ligand exchange between Zn(CH₃)₂ and SiH₃N(CH₃)₂ to give Zn(N(CH₃)₂)(CH₃) and SiH₃CH₃ in the gas phase by transition-state theory with Eckart tunneling on PW6B95-D3(BJ)//ωB97X-D3(BJ) (remark: not checked against measurements) => log10 of the bimolecular rate constant in cm³/(molecule·s) at 100 °C (high-pressure limit) -26.6, log10 of the bimolecular rate constant in cm³/(molecule·s) at 200 °C (high-pressure limit) -24.2, log10 of the bimolecular rate constant in cm³/(molecule·s) at 300 °C (high-pressure limit) -22.6, log10 of the bimolecular rate constant in cm³/(molecule·s) at 400 °C (high-pressure limit) -21.4
silyl-transfer reaction HfI₄ + Si₂H₆ → Hf(SiH₃)I₃ + SiH₃I in the gas phase by transition-state theory with Eckart tunneling on CCSD(T)//ωB97X-D3(BJ) (remark: not checked against measurements; its basis overbinds saddles with such heavy atoms, so the barrier is probably too low) => log10 of the bimolecular rate constant in cm³/(molecule·s) at 100 °C (high-pressure limit) -34.2, log10 of the bimolecular rate constant in cm³/(molecule·s) at 200 °C (high-pressure limit) -30.0, log10 of the bimolecular rate constant in cm³/(molecule·s) at 300 °C (high-pressure limit) -27.2, log10 of the bimolecular rate constant in cm³/(molecule·s) at 400 °C (high-pressure limit) -25.3
Ru(dmbd)(CO)₂(g) + H₂O(g) → RuH(dmbd)(OH)(CO)₂(g) (oxidative addition), dmbd: 2,3-dimethylbutadiene by transition-state theory with Eckart tunneling on PW6B95-D3(BJ)//ωB97X-D3(BJ) (remark: the same calculation in ωB97M-V missed its lab check on rates; part of the path wasn't followed, so the barrier may be higher; may be far slower at low pressure) => log10 of the bimolecular rate constant in cm³/(molecule·s) at 100 °C (high-pressure limit) -28.5, log10 of the bimolecular rate constant in cm³/(molecule·s) at 200 °C (high-pressure limit) -25.4, log10 of the bimolecular rate constant in cm³/(molecule·s) at 300 °C (high-pressure limit) -23.3, log10 of the bimolecular rate constant in cm³/(molecule·s) at 400 °C (high-pressure limit) -21.8
the gas-phase protolysis Ru(CH3)Cp(CO)2 + HI → RuCpI(CO)2 + CH4 by transition-state theory with Eckart tunneling on PW6B95-D3(BJ)//ωB97X-D3(BJ) (remark: the same calculation in ωB97M-V missed its lab check on rates) => log10 of the bimolecular rate constant in cm³/(molecule·s) at 100 °C (high-pressure limit) -22.4, log10 of the bimolecular rate constant in cm³/(molecule·s) at 200 °C (high-pressure limit) -20.6, log10 of the bimolecular rate constant in cm³/(molecule·s) at 300 °C (high-pressure limit) -19.4, log10 of the bimolecular rate constant in cm³/(molecule·s) at 400 °C (high-pressure limit) -18.4
the gas-phase abstraction TiF4 + CH3 → TiF3 + CH3F by transition-state theory with Eckart tunneling on r2SCAN-D4//ωB97X-D3(BJ) (remark: not checked against measurements) => log10 of the bimolecular rate constant in cm³/(molecule·s) at 100 °C (high-pressure limit) -27.2, log10 of the bimolecular rate constant in cm³/(molecule·s) at 200 °C (high-pressure limit) -23.4, log10 of the bimolecular rate constant in cm³/(molecule·s) at 300 °C (high-pressure limit) -21.2, log10 of the bimolecular rate constant in cm³/(molecule·s) at 400 °C (high-pressure limit) -19.7
the gas-phase oxidative addition Ru(CH2CHCH2)2 + H2 → RuH2(CH2CHCH2)2 by transition-state theory with Eckart tunneling on CCSD(T)//ωB97X-D3(BJ) (remark: the same calculation in ωB97M-V missed its lab check on rates; in ωB97M-V at 300 °C it's limited by collisions, so only an upper bound; overstated, as the saddle lies below the reactants; may be far slower at low pressure; its basis overbinds saddles with such heavy atoms, so the barrier is probably too low) => log10 of the bimolecular rate constant in cm³/(molecule·s) at 100 °C (high-pressure limit) -8.8, log10 of the bimolecular rate constant in cm³/(molecule·s) at 200 °C (high-pressure limit) -8.8, log10 of the bimolecular rate constant in cm³/(molecule·s) at 300 °C (high-pressure limit) -8.7, log10 of the bimolecular rate constant in cm³/(molecule·s) at 400 °C (high-pressure limit) -8.7
gas-phase ligand-exchange reaction CrO₂Cl₂ + Al(CH₃)₃ → CrO₂(CH₃)Cl + Al(CH₃)₂Cl by transition-state theory with Eckart tunneling on PBE0-D3(BJ)//ωB97X-D3(BJ) (remark: not checked against measurements) => log10 of the bimolecular rate constant in cm³/(molecule·s) at 100 °C (high-pressure limit) -16.2, log10 of the bimolecular rate constant in cm³/(molecule·s) at 200 °C (high-pressure limit) -16.0, log10 of the bimolecular rate constant in cm³/(molecule·s) at 300 °C (high-pressure limit) -15.9, log10 of the bimolecular rate constant in cm³/(molecule·s) at 400 °C (high-pressure limit) -15.8
gas-phase abstraction pathway from TiBr₄ + CH₃ to TiBr₃ + CH₃Br by transition-state theory with Eckart tunneling on ωB97M-V//ωB97X-D3(BJ) (remark: not checked against measurements) => log10 of the bimolecular rate constant in cm³/(molecule·s) at 100 °C (high-pressure limit) -16.2, log10 of the bimolecular rate constant in cm³/(molecule·s) at 200 °C (high-pressure limit) -15.3, log10 of the bimolecular rate constant in cm³/(molecule·s) at 300 °C (high-pressure limit) -14.7, log10 of the bimolecular rate constant in cm³/(molecule·s) at 400 °C (high-pressure limit) -14.2